Computed values

## SnWS3Se (P3m1), +2% biaxial strain in the (0001) plane
HSE03 results
remark: doubtful: the gap is so narrow that the bands may be crossed or inverted
calculated smallest direct gap: 1.266 eV

## W-Ag compound W3Ag (P2/m), +3% biaxial strain parallel to (010)
PBEsol results
density of states within about 0.2 eV of the Fermi level: 0.701 states/eV per atom

## Eu3FeO (europium iron oxide) (Pm-3m), biaxially strained by -3% in the (110) plane, cell otherwise fixed
PBE results
mean distance to the nearest neighbour: 2.609 Å
shortest distance from Eu to its first shell of neighbours: 2.396 Å
longest distance from Eu to its first shell of neighbours: 2.433 Å

## hexagonal close-packed zinc, at 2 GPa
PBEsol results
density of states within about 0.2 eV of the Fermi level: 0.178 states/eV per atom
mean Fermi velocity: 14.52 10⁵ m/s
melting point: 753.7 K
experimental value: Zn (hcp, P63/mmc) at ambient pressure: melting point 692.73 K

## GeSi5N8 (I-4)
HSE06 results
calculated smallest direct gap: 5.269 eV

## 4H-silicon carbide, +4.5% biaxial strain parallel to (0001)
AM05 results
energy relative to the unstrained cell: 70.08 meV/atom
mean in-plane stress, positive in tension: 22.31 GPa

## Nb-W-Mo compound NbW3Mo2 (Amm2), +1.5% uniaxial strain parallel to [010]
r²SCAN results
density of states within about 0.2 eV of the Fermi level: 0.410 states/eV per atom
energy relative to the unstrained cell: 3.674 meV/atom
uniaxial stress, positive in tension: 4.996 GPa

## Li4NbO4 (I4/m), +3% biaxial strain in the (001) plane
PBEsol results
density of states within about 0.2 eV of the Fermi level: 0.029 states/eV per atom
energy relative to the unstrained cell: 7.712 meV/atom
mean in-plane stress, positive in tension: 4.303 GPa